DFT results

diamond cubic silicon (Fd-3m, No. 227), Zn–vacancy pair (V_Si–Zn_Si), charge -1, spin 1/2, about Cs symmetry, nucleus: Si with 4 Si at 2.35 to 2.36 Å, 3.98 Å from the atom with the most spin, mean of 2 alike | HSE06 (remark: the isotropic part lacks core polarization) | ²⁹Si isotropic hyperfine coupling constant -12.6 MHz | b(²⁹Si) (A∥ = a + 2b) -2.87 MHz
α-quartz silicon dioxide (P3221, No. 154), Si-site Nb (Nb_Si), charge -1, spin 1, about C2 symmetry, nucleus: Si with 4 O at 1.58 to 1.63 Å, 3.17 Å from the atom with the most spin, mean of 2 alike | PBEsol on HSE06 geometries (remark: the isotropic part lacks core polarization) | ²⁹Si isotropic hyperfine coupling constant -7.44 MHz | b(²⁹Si) (A∥ = a + 2b) -0.84 MHz